First-principles data

PBEsol ΔSCF on r2SCAN+rVV10 geometries gives an Al atom (bonded to 2 C and Cl, and to O of the surface) of intact adsorbed AlMe2Cl on bare amorphous Al2O3 (coverage 0.90 per nm²) (remark: its lab check passed, but had no case like this; one small patch, and a learned potential made the glass; at best metastable, as a reacted form is lower) a core-level Al 2p3/2 binding-energy shift (relative to the substrate's own line) of -0.76 eV.